Calculated properties

Crystal	Case	Theory	Remark	Result
pristine p(2×2)-reconstructed Si(100) with buckled dimers	W atom (bonded to 6 C) of intact adsorbed W(CO)6, coverage = 0.85/nm2	r2SCAN+rVV10	at best metastable, as a reacted form is lower	minimum W–C bond length 1.95 angstrom; longest W–C bond length 2.15 angstrom; height relative to the topmost heavy atom of the surface before adsorption 3.0 angstrom
bare (111) face of copper	HfI4 adsorbed on a full inhibitor layer of butanethiol (bound by BuSH → C4H9S* + ½ H2; 6.1 per nm²), A = 1.48 nm², P = 10 Pa	transition-state theory on rev-vdW-DF2//r2SCAN+rVV10	not checked against measurements; with estimated vibrations	log10 of the equilibrium fractional coverage of the molecular (non-dissociated) precursor state at 250 °C, ignoring its reactions -11.3